First-principles data

| crystal | symmetry | system | method | mean-field Néel temperature T_N from HSE06 energy mapping [K] | Weiss temperature θ from exchange constants fitted to HSE06 spin-configuration energies [K] | width of the magnon spectrum from mapping HSE06 energies of magnetic orders onto a spin model [meV] | spin-wave velocity v_sw from exchange constants fitted to magnetic orders in HSE06 [km s⁻¹] | expt. |
|---|---|---|---|---|---|---|---|---|
| TiTcO4 | I41md | transition: Néel | HSE06 fit to orders | 234 | -409 | 44 | 10.3 | - |
| rubidium ferrite (RbFeO2) | No. 33 | transition: Néel | HSE06 fit to orders | 1263 | -1322 | 130 | 41.1 | - |
| AlVBO4 | Pnma | transition: Néel | HSE06 fit to orders | 88 | -106 | 16 | 7.1 | - |
| SrCa3Cr4O8 | No. 123 | transition: Néel | HSE06 fit to orders | 1230 | -1502 | 152 | 56.1 | - |
| Cs4MnFe3O8 | No. 18 | transition: Néel | HSE06 fit to orders | 992 | -1083 | 112 | 32.4 | - |
| La2Cu2O5 | Pbam | transition: Néel | HSE06 fit to orders | 523 | -483 | 280 | 134.5 | - |
| Cr2Mo4O9 | No. 165 | transition: Néel | HSE06 fit to orders | 2085 | -1754 | 374 | 42.8 | - |
| copper metasilicate (CuSiO3) | No. 51 | transition: Néel | HSE06 fit to orders | 25 | 17 | 24 | 2.1 | - |
| CrSe | I4/mmm | transition: Néel | HSE06 fit to orders | 1891 | -2666 | 275 | 74.5 | CrSe (NiAs type, P63/mmc): Curie-Weiss temperature -185 K (polycrystal, magnetic susceptibility) |
| SrGeRuO5 | No. 15 | transition: Néel | HSE06 fit to orders | 1013 | -1120 | 248 | 133.3 | - |
| nickel(II) sulfate (NiSO4) | No. 63 | transition: Néel | HSE06 fit to orders | 32 | -33 | 13 | 5.0 | Curie-Weiss temperature -79 K (Curie-Weiss fit to paramagnetic susceptibility) |
| CaVO3 | No. 99 | transition: Néel | HSE06 fit to orders | 123 | -142 | 63 | 24.8 | - |
| Ni3Fe6TeO15 | R3c | transition: Néel | HSE06 fit to orders | 889 | -791 | 106 | 22.6 | - |
| Fe8O9(OH)6 | No. 5 | transition: Néel | HSE06 fit to orders | 837 | -653 | 107 | 16.4 | - |
| V3O4 | I41md | transition: Néel | HSE06 fit to orders | 672 | -234 | 193 | 10.1 | - |
| MgOs2O6 | No. 136 | transition: Néel | HSE06 fit to orders | 1328 | -1716 | 226 | 75.2 | - |